Calculated properties

## reconstructed clean m-HfO$_2$(001) surface, subsequently with S substituted for O at 8.5 nm⁻², recoil ejection of Hf from the surface, outward normal kick of 14.1 eV, Hf site with 2 Hf-O and 4 Hf-S bonds to the surface, 1.38 Å down from the uppermost atom, 1.06 nm² surface cell at 0 K, one trajectory
r2SCAN molecular dynamics results
remark: may be off, as the trajectory didn't conserve energy well
angle of its flight from the normal (as the HfS2 comes clear): 28 degrees
kinetic energy of its lateral motion (as the HfS2 comes clear): 0.14 eV
kinetic energy of its rotation and vibration (as the HfS2 comes clear): 0.90 eV
kinetic energy of the slab (as the HfS2 comes clear): 2.49 eV
largest displacement in the slab (as the HfS2 comes clear): 1.47 Å